Relaxed structures from a DFT study of C substituting for Si at the coincidence interface of tetragonal MoSi2(110) with Ta-terminated WC-type TaN(0001)

They can include metastable forms and reference structures, such as a clean host or a free molecule. Learned potentials proposed many of the starting structures, and made any amorphous part.

A periodic cell (CMo24N27Si47Ta36), relaxed in r2SCAN with the first 30 atoms held:
135
Lattice="9.0347 0 0 4.4959 7.8367 0 -0.1181 0.2051 24.6637" pbc="T T T"
Si 6.396 1.415 0.064
Si 6.456 6.654 0.063
N 3.025 5.264 20.648
N 9.002 5.301 20.585
N 1.533 2.676 20.651
N 4.552 2.669 20.668
N 7.564 2.652 20.658
N 6.036 5.262 20.691
N 4.522 7.891 20.704
N 7.547 7.896 20.689
N 10.575 7.888 20.663
Ta 10.449 4.485 22.004
Ta 9.118 1.787 22.111
Ta 3.07 1.867 22.112
Ta 4.491 4.326 22.139
Ta 7.537 4.374 22.051
Ta 9.072 7.039 22.062
Ta 12.073 6.965 22.113
Ta 6.097 1.79 22.206
Ta 6.049 6.993 22.217
Si 8.618 5.545 24.273
Si 1.763 1.58 24.407
Si 4.114 2.877 24.397
Si 8.509 3.006 24.384
Si 4.082 5.661 24.409
Si 10.723 6.897 24.375
Mo 4.014 0.326 24.519
Mo 8.524 0.362 24.508
Mo 10.94 4.186 24.495
Mo 6.291 4.3 24.497
Si 9.831 3.402 2.036
Si 0.77 0.788 2.076
Si 5.267 0.767 2.146
Mo 3.04 2.082 2.094
Mo 7.563 2.109 2.093
Si 5.297 3.41 2.084
Si 3.03 4.696 2.058
Si 7.552 4.705 2.076
Mo 5.273 6.01 2.106
Mo 9.81 6 2.07
Si 12.053 7.317 2.083
Si 7.564 7.325 2.15
Mo 8.688 0.134 4.346
Si 1.919 1.451 4.348
Si 10.915 6.647 4.347
Mo 4.176 0.123 4.375
Si 6.445 1.45 4.367
Si 4.146 2.738 4.35
Si 8.677 2.745 4.371
Mo 6.424 4.052 4.362
Mo 10.935 4.056 4.357
Si 4.163 5.359 4.369
Si 8.688 5.356 4.37
Si 6.396 6.649 4.377
Si 0.784 0.784 6.614
Si 5.279 0.781 6.636
Mo 3.035 2.086 6.629
Mo 7.554 2.074 6.617
Si 5.295 3.395 6.601
Si 9.815 3.4 6.638
Si 3.015 4.684 6.626
Mo 5.276 6.011 6.62
Si 7.542 7.319 6.642
Si 12.082 7.327 6.585
Si 7.537 4.693 6.696
Mo 9.785 6.006 6.665
Si 11.028 6.708 8.802
Mo 4.191 0.086 8.901
Mo 8.738 0.142 8.88
Si 6.422 1.437 8.888
Si 1.933 1.46 8.938
Si 4.158 2.745 8.919
Si 8.651 2.792 8.895
Mo 6.333 3.986 8.859
Mo 10.891 4.103 8.876
Si 4.171 5.34 8.892
C 9.324 5.749 8.89
Si 6.459 6.608 8.89
Si 7.632 4.772 10.72
Si 12.051 7.304 10.909
Mo 9.791 5.985 11.049
Mo 7.556 2.027 11.126
Mo 3.036 2.233 11.122
Mo 5.328 5.975 11.132
Si 0.828 0.72 11.23
Si 5.439 3.405 11.235
Si 9.727 3.412 11.232
Si 3.009 4.799 11.229
Si 5.285 0.695 11.255
Si 7.564 7.351 11.364
Ta 7.532 4.441 13.351
Ta 12.074 7.068 13.417
Ta 6.013 1.837 13.508
Ta 9.085 1.852 13.505
Ta 4.447 4.415 13.482
Ta 10.634 4.413 13.505
Ta 3.053 1.663 13.613
Ta 6.004 7.03 13.567
Ta 9.079 7.036 13.558
N 7.552 2.671 14.906
N 6.027 5.286 14.92
N 9.061 5.288 14.928
N 1.541 2.671 14.968
N 4.529 2.676 14.973
N 3.039 5.291 14.954
N 7.542 7.838 15.034
N 4.52 7.911 14.963
N 10.563 7.917 14.959
Ta 7.547 4.41 16.329
Ta 3.038 1.791 16.406
Ta 6.05 1.804 16.376
Ta 9.063 1.804 16.372
Ta 4.538 4.41 16.367
Ta 10.558 4.412 16.358
Ta 6.033 7.015 16.401
Ta 9.051 7.015 16.389
Ta 12.061 7.032 16.361
N 1.528 2.666 17.809
N 4.549 2.668 17.823
N 7.551 2.668 17.798
N 3.032 5.286 17.796
N 6.039 5.279 17.806
N 9.043 5.275 17.784
N 4.525 7.891 17.817
N 7.532 7.888 17.831
N 10.56 7.898 17.81
Ta 9.065 1.794 19.244
Ta 7.54 4.409 19.213
Ta 10.552 4.411 19.211
Ta 9.042 7.026 19.23
Ta 12.062 7.017 19.242
Ta 3.038 1.794 19.259
Ta 6.058 1.794 19.259
Ta 4.536 4.409 19.25
Ta 6.033 7.02 19.276

A slab (CMo24N27Si47Ta36), relaxed in r2SCAN with the first 30 atoms held:
135
Lattice="9.0347 0 0 4.4959 7.8367 0 0 0 35.28" pbc="T T F"
N 6.079 0.051 13.647
N 7.564 2.652 13.641
N 10.568 2.676 13.634
N 3.025 5.264 13.631
N 9.002 5.301 13.569
N 3.051 0.059 13.673
N 9.061 0.054 13.688
N 4.552 2.669 13.652
N 6.036 5.262 13.674
Ta 7.537 4.374 15.035
Ta 10.449 4.485 14.988
Ta 9.072 7.039 15.046
Ta 9.118 1.787 15.095
Ta 3.07 1.867 15.096
Ta 4.491 4.326 15.123
Ta 12.073 6.965 15.097
Ta 6.097 1.79 15.19
Ta 6.049 6.993 15.201
Si 8.618 5.545 17.257
Si 1.763 1.58 17.391
Si 4.114 2.877 17.381
Si 8.509 3.006 17.367
Si 4.082 5.661 17.393
Si 10.723 6.897 17.359
Mo 4.014 0.326 17.503
Mo 8.524 0.362 17.492
Mo 10.94 4.186 17.479
Mo 6.291 4.3 17.481
Si 6.278 1.62 17.712
Si 6.337 6.859 17.71
C 6.057 0.055 5.309
Ta 6.049 1.778 6.44
Ta 9.059 7.028 6.436
Ta 12.044 7.028 6.439
Ta 3.023 1.803 6.525
Ta 9.076 1.802 6.523
Ta 4.524 4.4 6.515
Ta 7.561 4.398 6.51
Ta 10.56 4.387 6.517
Ta 6.034 7.036 6.517
N 0.047 0.06 7.979
N 3.022 0.061 7.978
N 6.054 0.055 7.996
N 1.529 2.663 7.966
N 4.525 2.676 7.979
N 7.566 2.674 7.975
N 3.031 5.26 7.974
N 6.037 5.28 7.972
N 9.048 5.26 7.969
Ta 9.044 7.02 9.348
Ta 3.039 1.793 9.367
Ta 6.049 1.795 9.357
Ta 9.057 1.792 9.365
Ta 4.535 4.407 9.365
Ta 7.545 4.406 9.355
Ta 10.558 4.409 9.354
Ta 6.032 7.02 9.371
Ta 12.059 7.019 9.354
N 0.032 0.049 10.811
N 3.037 0.052 10.808
N 6.056 0.059 10.799
N 1.53 2.661 10.799
N 4.548 2.66 10.812
N 7.545 2.657 10.802
N 3.031 5.281 10.797
N 6.034 5.284 10.811
N 9.046 5.283 10.783
Ta 3.037 1.792 12.238
Ta 6.055 1.791 12.244
Ta 9.066 1.792 12.231
Ta 4.536 4.407 12.239
Ta 7.538 4.409 12.208
Ta 10.551 4.409 12.199
Ta 9.04 7.026 12.209
Ta 12.061 7.015 12.229
Ta 6.033 7.019 12.259
Si 0.654 0.996 19.726
Mo 2.923 2.288 19.722
Mo 7.448 2.316 19.729
Si 5.176 3.614 19.726
Si 9.712 3.608 19.682
Si 2.915 4.904 19.704
Si 7.437 4.913 19.72
Mo 5.153 6.217 19.743
Mo 9.692 6.207 19.696
Si 11.935 7.523 19.73
Si 5.153 0.976 19.793
Si 7.444 7.532 19.793
Mo 4.058 0.335 21.995
Mo 8.569 0.344 21.984
Si 1.803 1.657 21.993
Si 6.326 1.657 22.012
Si 4.034 2.948 21.995
Si 8.563 2.951 22.011
Mo 6.308 4.259 21.982
Mo 10.82 4.259 21.974
Si 4.043 5.566 22.012
Si 8.576 5.566 21.997
Si 6.282 6.864 22.014
Si 10.802 6.857 21.992
Mo 2.919 2.306 24.238
Mo 5.164 6.214 24.235
Mo 9.692 6.211 24.239
Si 0.66 0.99 24.259
Si 5.178 0.988 24.268
Mo 7.436 2.297 24.254
Si 5.18 3.606 24.271
Si 9.704 3.61 24.268
Si 2.901 4.903 24.263
Si 7.426 4.907 24.259
Si 7.439 7.531 24.288
Si 11.944 7.526 24.271
Mo 4.031 0.325 26.454
Mo 8.581 0.336 26.484
Mo 6.306 4.265 26.484
Mo 10.82 4.257 26.497
Si 4.045 5.566 26.521
Si 6.292 6.867 26.517
Si 6.307 1.643 26.59
Si 1.814 1.659 26.55
Si 4.055 2.914 26.577
Si 8.541 2.937 26.552
Si 8.581 5.574 26.55
Si 10.785 6.894 26.577
Mo 5.189 6.228 28.643
Mo 2.924 2.325 28.72
Mo 7.429 2.293 28.71
Si 9.708 3.613 28.736
Mo 9.711 6.206 28.72
Si 7.448 7.536 28.72
Si 0.656 0.958 28.75
Si 5.193 3.663 28.785
Si 2.941 4.926 28.753
Si 7.397 4.919 28.75
Si 12.001 7.508 28.785

A slab (CMo24N27Si47Ta36), relaxed in r2SCAN with the first 30 atoms held:
135
Lattice="9.0347 0 0 4.4959 7.8367 0 0 0 35.28" pbc="T T F"
N 6.079 0.051 13.647
N 7.564 2.652 13.641
N 10.568 2.676 13.634
N 3.025 5.264 13.631
N 9.002 5.301 13.569
N 3.051 0.059 13.673
N 9.061 0.054 13.688
N 4.552 2.669 13.652
N 6.036 5.262 13.674
Ta 7.537 4.374 15.035
Ta 10.449 4.485 14.988
Ta 9.072 7.039 15.046
Ta 9.118 1.787 15.095
Ta 3.07 1.867 15.096
Ta 4.491 4.326 15.123
Ta 12.073 6.965 15.097
Ta 6.097 1.79 15.19
Ta 6.049 6.993 15.201
Si 8.618 5.545 17.257
Si 1.763 1.58 17.391
Si 4.114 2.877 17.381
Si 8.509 3.006 17.367
Si 4.082 5.661 17.393
Si 10.723 6.897 17.359
Mo 4.014 0.326 17.503
Mo 8.524 0.362 17.492
Mo 10.94 4.186 17.479
Mo 6.291 4.3 17.481
Si 6.278 1.62 17.712
Si 6.337 6.859 17.71
Ta 3.038 1.795 6.507
Ta 6.049 1.796 6.507
Ta 9.061 1.794 6.506
Ta 4.537 4.408 6.507
Ta 7.546 4.408 6.503
Ta 10.56 4.407 6.5
Ta 6.034 7.02 6.509
Ta 9.046 7.021 6.503
Ta 12.059 7.02 6.506
N 0.031 0.053 7.975
N 3.039 0.054 7.974
N 6.055 0.055 7.971
N 1.529 2.664 7.97
N 4.541 2.666 7.975
N 7.552 2.664 7.971
N 3.03 5.279 7.97
N 6.037 5.28 7.973
N 9.05 5.279 7.965
Ta 10.559 4.407 9.349
Ta 3.037 1.795 9.363
Ta 6.049 1.794 9.364
Ta 9.06 1.793 9.361
Ta 4.536 4.407 9.363
Ta 7.545 4.407 9.353
Ta 6.033 7.02 9.369
Ta 9.045 7.021 9.354
Ta 12.058 7.02 9.361
N 0.035 0.051 10.81
N 3.035 0.054 10.807
N 6.056 0.059 10.803
N 1.53 2.661 10.796
N 4.545 2.662 10.811
N 7.548 2.659 10.801
N 3.031 5.278 10.796
N 6.034 5.284 10.806
N 9.047 5.28 10.782
Ta 3.037 1.793 12.238
Ta 6.056 1.791 12.248
Ta 9.066 1.792 12.231
Ta 4.535 4.407 12.24
Ta 7.538 4.409 12.208
Ta 10.551 4.409 12.199
Ta 9.039 7.026 12.212
Ta 12.061 7.015 12.232
Ta 6.034 7.02 12.259
Si 0.653 0.995 19.723
Mo 2.922 2.287 19.727
Mo 7.447 2.315 19.732
Si 5.175 3.614 19.724
Si 9.712 3.608 19.678
Si 2.914 4.903 19.703
Si 7.435 4.912 19.716
Mo 5.153 6.217 19.746
Mo 9.692 6.206 19.702
Si 11.935 7.523 19.728
Si 5.15 0.975 19.791
Si 7.444 7.532 19.794
Mo 4.054 0.333 22.005
Mo 8.567 0.34 21.987
Si 1.799 1.655 21.99
Si 6.324 1.656 22.007
Si 4.032 2.947 21.992
Si 8.564 2.951 22.002
Mo 6.304 4.26 21.985
Mo 10.82 4.259 21.98
Si 4.044 5.567 22.014
Si 8.571 5.564 21.993
Si 6.278 6.862 22.017
Si 10.8 6.856 21.988
Mo 2.918 2.298 24.249
Mo 7.442 2.302 24.236
Si 0.658 0.987 24.264
Si 5.177 0.989 24.274
Si 5.181 3.611 24.257
Si 9.702 3.61 24.257
Si 2.902 4.904 24.263
Si 7.421 4.908 24.264
Mo 5.167 6.217 24.259
Mo 9.684 6.215 24.251
Si 7.424 7.523 24.287
Si 11.947 7.525 24.256
Mo 4.061 0.344 26.506
Mo 8.557 0.342 26.482
Si 1.795 1.628 26.55
Si 6.343 1.665 26.508
Si 4.039 2.948 26.532
Si 8.568 2.953 26.521
Mo 6.298 4.243 26.482
Mo 10.817 4.256 26.507
Si 4.04 5.564 26.549
Si 8.544 5.575 26.55
Si 10.805 6.864 26.533
Si 6.262 6.851 26.595
Mo 2.983 2.15 28.666
Mo 7.502 2.336 28.668
Mo 5.091 6.172 28.707
Mo 9.588 6.346 28.667
C 3.812 0.199 28.758
Si 0.633 0.932 28.807
Si 5.414 1.126 28.78
Si 5.22 3.634 28.783
Si 9.766 3.647 28.798
Si 2.861 4.881 28.804
Si 7.362 4.914 28.807
Si 11.988 7.547 28.784

A slab (CMo24N27Si47Ta36), relaxed in r2SCAN with the first 30 atoms held:
135
Lattice="9.0347 0 0 4.4959 7.8367 0 0 0 35.28" pbc="T T F"
N 6.079 0.051 13.647
N 7.564 2.652 13.641
N 10.568 2.676 13.634
N 3.025 5.264 13.631
N 9.002 5.301 13.569
N 3.051 0.059 13.673
N 9.061 0.054 13.688
N 4.552 2.669 13.652
N 6.036 5.262 13.674
Ta 7.537 4.374 15.035
Ta 10.449 4.485 14.988
Ta 9.072 7.039 15.046
Ta 9.118 1.787 15.095
Ta 3.07 1.867 15.096
Ta 4.491 4.326 15.123
Ta 12.073 6.965 15.097
Ta 6.097 1.79 15.19
Ta 6.049 6.993 15.201
Si 8.618 5.545 17.257
Si 1.763 1.58 17.391
Si 4.114 2.877 17.381
Si 8.509 3.006 17.367
Si 4.082 5.661 17.393
Si 10.723 6.897 17.359
Mo 4.014 0.326 17.503
Mo 8.524 0.362 17.492
Mo 10.94 4.186 17.479
Mo 6.291 4.3 17.481
Si 6.278 1.62 17.712
Si 6.337 6.859 17.71
C 1.531 0.922 5.45
Ta 3.08 1.82 6.462
Ta 6.049 1.796 6.509
Ta 9.021 1.821 6.46
Ta 4.537 4.408 6.51
Ta 7.546 4.407 6.506
Ta 10.56 4.492 6.527
Ta 6.037 6.973 6.464
Ta 9.119 6.979 6.53
Ta 11.988 6.98 6.533
N 10.564 2.676 7.946
N 3.05 0.048 7.95
N 6.055 0.048 7.984
N 9.055 0.047 7.952
N 4.569 2.682 7.969
N 7.522 2.681 7.966
N 6.037 5.246 7.968
N 9.055 5.282 7.978
N 12.058 5.283 7.983
Ta 3.037 1.795 9.348
Ta 9.06 1.794 9.347
Ta 6.049 1.792 9.371
Ta 4.534 4.408 9.37
Ta 7.547 4.408 9.361
Ta 10.559 4.4 9.363
Ta 6.033 7.02 9.354
Ta 9.039 7.024 9.368
Ta 12.064 7.024 9.375
N 0.039 0.053 10.8
N 3.031 0.056 10.796
N 6.056 0.06 10.808
N 1.53 2.657 10.786
N 4.544 2.662 10.805
N 7.55 2.658 10.795
N 3.032 5.278 10.801
N 6.034 5.286 10.8
N 9.046 5.28 10.787
Ta 3.037 1.793 12.234
Ta 6.055 1.792 12.25
Ta 9.066 1.792 12.227
Ta 4.535 4.407 12.242
Ta 7.538 4.409 12.211
Ta 10.551 4.409 12.203
Ta 9.039 7.026 12.216
Ta 12.062 7.016 12.236
Ta 6.034 7.021 12.255
Si 0.651 0.995 19.726
Mo 2.921 2.288 19.721
Mo 7.446 2.316 19.729
Si 5.173 3.614 19.725
Si 9.71 3.607 19.682
Si 2.912 4.903 19.705
Si 7.434 4.912 19.72
Mo 5.15 6.216 19.742
Mo 9.69 6.206 19.695
Si 11.932 7.523 19.73
Si 5.151 0.976 19.792
Si 7.441 7.531 19.793
Mo 4.053 0.334 21.994
Mo 8.564 0.343 21.984
Si 1.799 1.657 21.993
Si 6.321 1.656 22.011
Si 4.03 2.948 21.995
Si 8.558 2.95 22.011
Mo 6.303 4.259 21.982
Mo 10.815 4.259 21.973
Si 4.038 5.565 22.012
Si 8.571 5.565 21.996
Si 6.277 6.863 22.013
Si 10.797 6.856 21.992
Mo 2.912 2.305 24.237
Mo 5.158 6.213 24.234
Mo 9.685 6.21 24.238
Si 0.653 0.989 24.259
Si 5.171 0.987 24.268
Mo 7.429 2.296 24.253
Si 5.173 3.605 24.271
Si 9.697 3.609 24.267
Si 2.894 4.902 24.262
Si 7.419 4.906 24.259
Si 7.432 7.53 24.287
Si 11.937 7.525 24.27
Mo 4.023 0.324 26.454
Mo 8.572 0.335 26.483
Si 1.805 1.658 26.549
Mo 6.297 4.264 26.483
Mo 10.812 4.255 26.496
Si 4.036 5.565 26.52
Si 8.572 5.573 26.55
Si 6.283 6.866 26.516
Si 6.298 1.642 26.589
Si 4.047 2.913 26.577
Si 8.533 2.936 26.552
Si 10.777 6.892 26.577
Mo 5.179 6.226 28.642
Si 0.646 0.957 28.749
Mo 2.913 2.323 28.719
Mo 7.419 2.291 28.709
Si 9.698 3.611 28.735
Si 7.387 4.917 28.749
Mo 9.701 6.203 28.719
Si 7.439 7.535 28.718
Si 5.184 3.661 28.784
Si 2.932 4.924 28.752
Si 11.991 7.507 28.784
